## CrIr3 in Pm-3m
r2SCAN+SOC results
total magnetic moment per atom: 0.37 Bohr magnetons per atom

## Mn2Al4GaGe in P-3m1, 2 + 2 superlattice
GGA-PBEsol results
total magnetic moment per atom: 0.12 Bohr magnetons per atom